| compound | space group | case | functional | remark | result |
|---|---|---|---|---|---|
| khatyrkite (copper dialuminide) | - | Cu-site vacancy | RPBE | not checked against measurements | relaxation volume -6.5 Å³; slope of the formation energy with tensile biaxial strain in the (001) plane 46 meV/%; slope of the formation energy with tensile strain under uniaxial stress along [100] 15 meV/% |
| pentatitanium trisilicide | P63/mcm | Si interstitial, in an open site, not as a dumbbell, lowest such form found | r2SCAN meta-GGA | - | relaxation volume (144-site supercell) 12.3 Å³ |
| rhombohedral LaAlO3 | R-3c | vacancy of La next to interstitial H, in its lowest form at each charge | DD-r²SCAN | rough, as the host's stress is far from linear; not checked against measurements | relaxation volume (charge -2, Fermi level at the valence band top) 0.8 Å³; relaxation volume (charge -2, Fermi level at the conduction band bottom) 3.4 Å³; slope of the formation energy with tensile biaxial strain in the (001) plane (charge -2, Fermi level at the valence band top) 57 meV/%; slope of the formation energy with tensile strain under uniaxial stress along [100] (charge -2, Fermi level at the valence band top, minimum over orientations) -51 meV/%; slope of the formation energy with tensile strain under uniaxial stress along [100] (charge -2, Fermi level at the valence band top, maximum over orientations) 46 meV/% |
| periclase (magnesium oxide) | - | Zr at the Mg position, in its lowest form at each charge | DD-r²SCAN | not checked against measurements | relaxation volume (charge 0) 10.7 Å³ |